Relaxed structures from a DFT study of the aqueous equilibrium [Zn(H2O)6]²⁺ + C5H7NO4²⁻ ⇌ [Zn(C5H7NO4)(H2O)4] + 2 H2O; ligand, in any protonation state: L-glutamate

They can include metastable forms and fragments. Learned potentials proposed many of the starting structures.

A dissolved species (5 C, 11 H, 1 N, 6 O and 1 Zn atoms, singlet), relaxed in B3LYP-D4 in a continuum of water:
24
pbc="F F F"
Zn -1.121 0.144 -0.707
N 0.202 1.517 0.223
C 1.535 0.894 0.097
C 1.805 -0.115 1.23
C 0.965 -1.409 1.26
C -0.467 -1.258 1.777
O -1.398 -0.95 0.938
O -0.701 -1.45 2.985
C 1.649 0.201 -1.277
O 2.779 0.003 -1.754
O 0.554 -0.172 -1.833
H -0.008 1.733 1.2
H 0.182 2.407 -0.281
H 2.326 1.658 0.143
H 2.862 -0.408 1.146
H 1.706 0.418 2.191
H 0.942 -1.874 0.262
H 1.473 -2.111 1.935
O -2.298 -1.175 -1.905
O -2.582 1.552 -1.173
H -3.491 1.216 -1.241
H -2.082 -2.111 -1.757
H -2.204 -1.042 -2.863
H -2.629 2.331 -0.595

A dissolved species (5 C, 9 H, 1 N, 5 O and 1 Zn atoms, singlet), relaxed in B3LYP-D4 in a continuum of water:
21
pbc="F F F"
Zn 1.08 -1.058 -0.501
N -0.669 -0.351 -1.305
C -0.71 1.043 -0.801
C -1.274 1.118 0.633
C -0.401 0.612 1.804
C -0.322 -0.901 2.007
O 0.514 -1.586 1.289
O -1.034 -1.442 2.868
C 0.709 1.653 -0.849
O 0.831 2.882 -0.932
O 1.698 0.832 -0.749
H -1.515 -0.861 -1.034
H -0.64 -0.357 -2.328
H -1.357 1.657 -1.444
H -2.251 0.605 0.641
H -1.482 2.181 0.825
H -0.83 1.029 2.725
H 0.623 1.01 1.717
O 2.346 -2.404 -1.256
H 2.559 -2.32 -2.201
H 2.126 -3.341 -1.11

A dissolved species (5 C, 13 H, 1 N, 7 O and 1 Zn atoms, singlet), relaxed in B3LYP-D4 in a continuum of water:
27
pbc="F F F"
Zn 1.155 0.929 -0.282
N 0.938 -0.68 1.003
C 0.174 -1.762 0.333
C -1.296 -1.783 0.79
C -2.112 -0.507 0.541
C -2.578 -0.288 -0.903
O -3.175 -1.223 -1.485
O -2.376 0.856 -1.435
C 0.306 -1.643 -1.202
O 0.012 -2.636 -1.891
O 0.695 -0.522 -1.68
H 1.883 -1.008 1.219
H 0.516 -0.435 1.902
H 0.609 -2.736 0.601
H -1.79 -2.642 0.313
H -1.289 -1.989 1.873
H -3.037 -0.582 1.137
H -1.584 0.385 0.907
O -0.344 2.207 -0.741
O 1.959 2.206 1.259
O 2.841 1.469 -1.372
H 3.095 0.823 -2.052
H 1.389 2.285 2.042
H -0.567 2.819 -0.023
H 2.135 3.119 0.978
H 3.648 1.646 -0.86
H -1.207 1.691 -0.975

A dissolved species (5 C, 11 H, 1 N, 6 O and 1 Zn atoms, singlet), relaxed in B3LYP-D4 in a continuum of water:
24
pbc="F F F"
Zn -0.403 0.515 -1.116
N 1.399 0.588 -0.004
C 1.477 -0.725 0.666
C 0.669 -0.749 1.978
C -0.869 -0.65 1.884
C -1.43 0.747 1.615
O -1.547 1.142 0.393
O -1.774 1.459 2.577
C 0.968 -1.821 -0.295
O 0.148 -1.454 -1.211
O 1.338 -2.992 -0.115
H 2.192 0.706 -0.638
H 1.458 1.349 0.677
H 2.52 -0.971 0.918
H 0.91 -1.698 2.478
H 1.056 0.052 2.63
H -1.275 -0.975 2.852
H -1.252 -1.346 1.121
O 0.009 2.13 -2.37
O -2.032 0.04 -2.406
H 0.921 2.465 -2.358
H -0.219 2.013 -3.308
H -1.819 -0.611 -3.095
H -2.445 0.785 -2.873

A dissolved species (5 C, 15 H, 1 N, 8 O and 1 Zn atoms, singlet), relaxed in B3LYP-D4 in a continuum of water:
30
pbc="F F F"
Zn 0.965 0.765 0.528
N 0.633 -1.199 -0.164
C 0.301 -1.147 -1.598
C -1.197 -0.859 -1.856
C -2.183 -1.616 -0.941
C -2.35 -0.928 0.417
O -2.904 0.212 0.423
O -1.875 -1.48 1.453
C 1.136 -0.027 -2.254
O 1.546 0.914 -1.491
O 1.33 -0.074 -3.484
H -0.039 -1.757 0.368
H 1.539 -1.656 -0.043
H 0.565 -2.099 -2.084
H -1.396 -1.128 -2.903
H -1.393 0.22 -1.77
H -1.87 -2.663 -0.808
H -3.168 -1.617 -1.432
O 2.915 0.052 1.31
O 1.829 2.654 1.061
O -0.83 1.922 0.168
O 0.087 0.205 2.448
H 2.869 -0.164 2.256
H 3.636 0.698 1.236
H 1.299 3.446 0.874
H 2.092 2.734 1.993
H -0.922 2.63 0.825
H -1.651 1.371 0.266
H -0.697 -0.368 2.249
H -0.265 0.956 2.95

A dissolved species (5 C, 15 H, 1 N, 8 O and 1 Zn atoms, singlet), relaxed in B3LYP-D4 in a continuum of water:
30
pbc="F F F"
Zn -1.409 -1.634 -1.288
N 1.419 0.85 2.761
C 1.122 1.459 1.427
C 2.077 0.841 0.392
C 1.811 1.237 -1.06
C 0.626 0.54 -1.717
O 0.32 -0.611 -1.258
O 0.04 1.095 -2.679
C -0.373 1.271 1.11
O -0.889 2.1 0.337
O -0.962 0.278 1.642
H 0.894 1.311 3.516
H 2.42 0.921 2.992
H 1.317 2.535 1.522
H 3.096 1.156 0.667
H 2.041 -0.256 0.486
H 2.692 0.956 -1.662
H 1.692 2.324 -1.174
O -0.663 -2.345 0.783
O -1.808 -3.382 -1.954
O -2.781 -0.551 -0.127
O -2.009 -0.534 -3.068
H -1.644 -4.044 -1.268
H -3.451 -1.118 0.287
H -2.859 -0.079 -2.961
H 0.232 -2.71 0.704
H 1.158 -0.147 2.773
H -0.551 -1.485 1.246
H -2.25 -0.161 0.627
H -1.309 0.183 -3.057

A dissolved species with 12 outer waters (5 C, 35 H, 1 N, 18 O and 1 Zn atoms, singlet), relaxed in B3LYP-D4 in a continuum of water:
60
pbc="F F F"
Zn -0.44 -0.264 -1.148
N 0.746 0.621 0.343
C 2.085 0.014 0.257
C 2.185 -1.299 1.057
C 1.356 -2.497 0.547
C -0.137 -2.406 0.836
O -0.909 -1.935 -0.082
O -0.567 -2.784 1.945
C 2.421 -0.225 -1.223
O 3.605 -0.472 -1.55
O 1.458 -0.193 -2.054
H 0.372 0.581 1.297
H 0.805 1.617 0.106
H 2.851 0.698 0.654
H 3.242 -1.599 1.053
H 1.924 -1.081 2.105
H 1.512 -2.644 -0.532
H 1.727 -3.396 1.06
O -1.158 -0.952 -2.98
O -2.176 0.882 -0.978
H -2.863 0.262 -0.632
H -0.457 -1.428 -3.499
H -1.411 -0.15 -3.497
H -2.096 1.611 -0.304
O 3.429 -1.832 -3.962
H 3.544 -1.296 -3.139
H 3.759 -1.264 -4.676
O -1.437 1.7 5.489
H -2.073 0.944 5.553
H -1.971 2.493 5.649
O -1.786 2.784 0.861
H -1.528 2.233 1.655
H -2.526 3.345 1.139
O -1 1.138 2.801
H -1.084 1.444 3.734
H -1.571 0.333 2.765
O -3.527 -1.204 0.172
H -2.665 -1.682 0.086
H -4.195 -1.771 -0.241
O 0.729 -2.396 -4.269
H 1.683 -2.155 -4.173
H 0.592 -2.526 -5.219
O -3.042 -0.535 5.438
H -2.958 -0.8 4.49
H -3.99 -0.393 5.579
O -2.563 -1.145 2.807
H -3.16 -1.096 2.032
H -1.887 -1.819 2.54
O 0.402 3.529 -0.602
H 0.776 4.385 -0.348
H -0.414 3.416 -0.06
O 5.715 -0.361 0.213
H 4.946 -0.385 -0.406
H 6.4 0.126 -0.266
O 0.71 2.376 -3.104
H 1.091 1.509 -2.866
H 0.596 2.831 -2.238
O -1.869 1.608 -3.758
H -2.247 1.567 -2.859
H -0.952 1.942 -3.596

A dissolved species with 12 outer waters (5 C, 37 H, 1 N, 19 O and 1 Zn atoms, singlet), relaxed in B3LYP-D4 in a continuum of water:
63
pbc="F F F"
Zn 0.913 0.138 0.765
N 0.656 -1.628 1.968
C 0.209 -2.769 1.14
C -1.278 -3.123 1.353
C -2.285 -1.967 1.36
C -2.539 -1.241 0.044
O -2.778 -1.912 -0.997
O -2.548 0.03 0.074
C 0.546 -2.512 -0.338
O 0.452 -3.451 -1.15
O 0.914 -1.332 -0.667
H 1.585 -1.821 2.348
H 0.048 -1.49 2.777
H 0.783 -3.67 1.407
H -1.558 -3.871 0.597
H -1.352 -3.626 2.33
H -3.262 -2.387 1.653
H -2.03 -1.226 2.13
O -0.693 1.217 1.446
O 2.581 0.799 1.769
O 1.326 1.362 -0.89
H 0.827 1.114 -1.706
H 3.386 0.358 1.37
H -0.775 1.119 2.436
H 2.709 1.787 1.679
H 1.266 2.342 -0.799
H -1.494 0.767 1.037
O 1.945 0.392 4.43
H 2.256 0.478 3.498
H 2.142 -0.524 4.679
O -0.73 0.834 4.087
H -0.98 1.595 4.632
H 0.228 0.671 4.284
O -2.392 1.772 -1.966
H -2.475 1.096 -1.243
H -1.594 1.477 -2.459
O -0.105 0.635 -3.104
H 0.23 0.856 -3.986
H -0.357 -0.326 -3.139
O 2.849 3.439 1.535
H 2.604 3.902 2.35
H 2.208 3.753 0.852
O 3.382 -1.106 -1.833
H 2.447 -1.185 -1.531
H 3.391 -0.324 -2.406
O -1.482 3.544 0.014
H -1.228 2.845 0.653
H -1.818 3.028 -0.757
O -0.956 -1.958 -3.096
H -1.654 -1.891 -2.405
H -0.294 -2.544 -2.672
O -2.823 -1.392 -5.172
H -3.373 -0.999 -4.455
H -2.053 -1.73 -4.676
O -4.145 -0.363 -2.922
H -3.705 0.499 -2.781
H -3.716 -0.938 -2.245
O 4.55 -0.535 0.587
H 4.192 -0.723 -0.319
H 5.377 -0.051 0.442
O 1.098 4.057 -0.478
H 1.26 4.696 -1.187
H 0.111 4.013 -0.346

A dissolved species with 12 outer waters (5 C, 39 H, 1 N, 20 O and 1 Zn atoms, singlet), relaxed in B3LYP-D4 in a continuum of water:
66
pbc="F F F"
Zn 0.906 -1.563 0.884
N -1.176 -1.791 1.315
C -2.024 -1.219 0.246
C -2.931 -0.074 0.741
C -2.239 1.115 1.42
C -1.324 1.968 0.545
O -1.77 2.407 -0.553
O -0.159 2.226 0.976
C -1.177 -0.776 -0.958
O -1.762 -0.583 -2.051
O 0.073 -0.618 -0.796
H -1.364 -2.789 1.409
H -1.392 -1.376 2.222
H -2.69 -2.004 -0.141
H -3.532 0.274 -0.108
H -3.637 -0.51 1.464
H -1.682 0.795 2.312
H -3.032 1.794 1.778
O 2.913 -1.295 0.243
O 1.085 0.219 2.084
O 0.893 -3.421 -0.255
O 1.55 -2.671 2.614
H 3.307 -0.477 0.627
H 3.08 -1.224 -0.728
H 1.037 0.086 3.052
H 0.53 1.006 1.807
H 1.548 -4.068 0.047
H 1.096 -3.269 -1.221
H 2.37 -3.165 2.462
H 1.739 -2.066 3.377
O 3.564 1.087 1.5
H 2.669 0.823 1.829
H 3.327 1.766 0.824
O -4.377 -0.211 -2.655
H -3.454 -0.433 -2.371
H -4.948 -0.783 -2.12
O 1.482 0.962 -2.499
H 0.956 0.387 -1.888
H 0.856 1.688 -2.742
O 2.249 2.689 -0.364
H 2.155 2.09 -1.135
H 1.371 2.614 0.079
O 1.505 -2.981 -2.844
H 2.295 -2.405 -2.761
H 0.862 -2.397 -3.311
O -5.889 2.141 0.715
H -6.59 2.802 0.629
H -5.343 2.242 -0.106
O -4.318 2.357 -1.524
H -3.405 2.359 -1.144
H -4.396 1.476 -1.957
O -0.405 2.924 -2.832
H -0.857 2.801 -1.957
H -0.025 3.814 -2.796
O 1.915 -0.761 4.511
H 2.801 -0.319 4.468
H 1.709 -0.872 5.451
O 4.297 0.556 4.145
H 5.079 -0.017 4.166
H 4.217 0.845 3.209
O -0.048 -1.032 -4.134
H 0.623 -0.346 -3.961
H -0.724 -0.846 -3.436
O 3.407 -0.979 -2.437
H 4.316 -0.802 -2.721
H 2.886 -0.171 -2.644
